Computed values

MgCu2-type YFe₂ by BEEF-vdW => magnetization M 1.19 Bohr magnetons per atom; vs experiment: saturation moment per atom = 0.967 μB (cubic, magnetization)
SrTi2Nb2O6 (P4/mmm) by r2SCAN => magnetization M 0.00 Bohr magnetons per atom
TiTa₃Nb₃ (P2₁/m, monoclinic) by r2SCAN => magnetization M 0.00 Bohr magnetons per atom
HfTi₂C₂ (R3̄m, rhombohedral) by PBEsol => magnetization M 0.00 Bohr magnetons per atom
Y₈TcSi₇O₂₈ (P1, triclinic) by PBE0 (remark: the magnetic order is undecided) => magnetization M 0.02 Bohr magnetons per atom
PtTe2 (P-3m1) by vdW-DF3-opt2 => magnetization M 0.00 Bohr magnetons per atom
UTaO5 (P2221) by r2SCAN => magnetization M 0.00 Bohr magnetons per atom
Ca₃Ag₃SiP₂ (P6̄2m, hexagonal) by r2SCAN => magnetization M 0.00 Bohr magnetons per atom
TmAlSi (Cmcm) by r2SCAN (remark: 4f moments left out) => magnetization M 0.00 Bohr magnetons per atom
Ba₁₆RhZr₃Ti₁₂O₄₈ (R3m, rhombohedral) by r2SCAN (remark: the magnetic order is undecided) => magnetization M 0.01 Bohr magnetons per atom
Sr₂PbO₄ (Pbam, orthorhombic) by r2SCAN => magnetization M 0.00 Bohr magnetons per atom
Li₄MnNbW₂O₁₂ (P1, triclinic) by r2SCAN => magnetization M 0.00 Bohr magnetons per atom
La₅Mo₂O₁₂ (C2, monoclinic) by r2SCAN+U => magnetization M 0.00 Bohr magnetons per atom
Ca₃Al₈OsO₁₆ (P1, triclinic) by r2SCAN (remark: the magnetic order is undecided) => magnetization M 0.07 Bohr magnetons per atom
ScGeTe₄ (Cmc2₁, orthorhombic) by rev-vdW-DF2 => magnetization M 0.00 Bohr magnetons per atom
Cs3Cu4Hg(SO4)8 (P1) by r2SCAN+U (remark: the magnetic order is undecided) => magnetization M 0.15 Bohr magnetons per atom